Computed values

the RPA on two polymorphs (on r2SCAN's orbitals) predicts that CdI2-type SiS₂ (P-3m1) has an energy above the other structure by the RPA of 89 meV per atom.
the RPA on two polymorphs (on r2SCAN's orbitals) predicts that Pd₃Te₂ (Cmcm) has an energy above the other structure by the RPA of 28 meV per atom.